DFT results

monoclinic HfSi₂Ti(010) (space group #11), 5.6 Å thick film by PET-OMat-S (machine-learned potential) => surface energy per unit area 1.80 J/m^2
zinc-blende GaN (space group F-43m), (110) surface, 9.7 Å film by vdW-DF-cx (remark: doubtful: it includes the strain energy of another functional's geometry) => surface energy per unit area 2.05 J/m^2
monoclinic CdMgO₃Zn(010) (space group #8), 10.0 Å thick film by MACE-MPA-0 (machine-learned potential) => surface energy per unit area 0.92 J/m^2
monoclinic AlB₂N₃(010) (space group #8), 6.6 Å thick film by LDA => surface energy per unit area 1.72 J/m^2
rock-salt PbS (space group Fm-3m), (001) surface, 17.5 Å film by PBEsol (remark: doubtful: it includes the strain energy of another functional's geometry) => surface energy per unit area 0.23 J/m^2
layered LiMoO2 (space group R-3m), (11-20) surface, 5.5 Å film by PBEsol => surface energy per unit area 1.55 J/m^2
β-O₇Si₂Y₂(110), 5.4 Å thick film by r2SCAN => surface energy per unit area 1.23 J/m^2
tetragonal Cu₂Sb₂Sr(100) (space group #129), 6.9 Å thick film by PBE => surface energy per unit area 0.57 J/m^2